DFT results

With GGA-PBEsol, we obtain for the Hf(Ta) defect in gamma′-TaCo3 (1 in 8) a substitution energy of 0.16 eV.

Calculations on Au substituting for Cu (site 2 of 3) in Ca2MgCu4Ga3 (space group C222) (1 in 12) with r²SCAN yield a substitution energy of -0.61 eV.

With r²SCAN, we obtain for the Lu(Y) defect in Y2CrAgC (space group P4/mmm, No. 123) (1 in 12) a substitution energy of 0.03 eV.

With r²SCAN+SOC, we obtain for Pb substituting for Mg in MgSc2Ni (space group P4/mmm) (1 in 8) (remark: doubtful: it includes the strain energy of another functional's geometry) a substitution energy of -1.26 eV.